First-principles data

Calculations on the TS for Si-Ge bond breaking by H2O in the Si(GeH3)(OH)2-GeH3 cluster model of SiGe, in water (no further explicit waters, etchant at 1 mol/L, direct path with no adduct; at this point: Si-O forms, Si-Ge breaks and H transfer) with ωB97M-V/SMD//B3LYP-D4 yield a Si-Ge Wiberg bond order (bond to the leaving group) of 0.27, an IAO net charge q(Si) of the central atom of 1.45 e, a leaving Ge atom charge (IAO) of -0.33 e and a Wiberg bond index of the forming Si–O bond of 0.47.